DFT results

Within PBE0@PBE, monoclinic Cd4 Hg1 Mg1 S3 Se3 (Cm) is found to have a theoretical VBM–CBM gap of 2.29 eV.

hexagonal S1 Ti1 (P-6m2) was studied in optB88-vdW, where its theoretical VBM–CBM gap equals 0.00 eV.

Within HSE06@PBE, the (11-20) surface of Al2PSb (P3m1) (12.3 Å film) is found to have a theoretical VBM–CBM gap of 1.40 eV.

Within PBE0@PBE, In3GaO6 (R3) is found to have a theoretical VBM–CBM gap of 3.36 eV.

Within HSE06@PBE, the tetragonal Bi1 O8 Si2 Ta1 (100) surface (I-4m2) (10.3 Å thick film) is found to have a theoretical VBM–CBM gap of 3.86 eV.

The (001) surface of Ta2C (Fd-3m) (8.8 Å film) was studied in r2SCAN meta-GGA, where its theoretical VBM–CBM gap equals 0.00 eV. Experimentally, bulk Ta2C (hexagonal L'3 type, P63/mmc) has a band gap of 0 eV (a metal, no gap).

Within DFT (PBEsol), hexagonal Lu1 Os4 Sc1 (P63mc) is found to have a theoretical VBM–CBM gap of 0.00 eV.

the rhombohedral ordered Zn0.5Hg0.5Te (11-20) surface (R3m) (11.3 Å thick film) was studied in HSEsol, where its theoretical VBM–CBM gap equals 1.47 eV.

rhombohedral I3 P1 (R-3) was studied in PBE0, where its theoretical VBM–CBM gap equals 3.30 eV.

MnCo3 (P4/mmm) was studied in DFT (PBE), where its theoretical VBM–CBM gap equals 0.00 eV.

the L12 Fe3Ni (111) surface (Pm-3m) (4.0 Å thick film) was studied in DFT (PBE), where its theoretical VBM–CBM gap equals 0.00 eV.

Within DFT (PBEsol), Td-TaIrTe4 is found to have a theoretical VBM–CBM gap of 0.00 eV.

hexagonal Co3 Rh1 (P-6m2) was studied in r2SCAN meta-GGA, where its theoretical VBM–CBM gap equals 0.00 eV.

Within DFT (PBE), a film, in (001) orientation, of O2 Si1 (~9 Å thick, outermost O replaced by S) is found to have a theoretical VBM–CBM gap of 2.85 eV.

Within DFT-LDA, rhombohedral Ag3 Au1 In1 Y1 (R3m) is found to have a theoretical VBM–CBM gap of 0.00 eV.

Within HSE06@PBE, a two-dimensional (2D) nanosheet of orthorhombic As1 O4 P1 (Pnma) (1-layer) is found to have a theoretical VBM–CBM gap of 6.37 eV.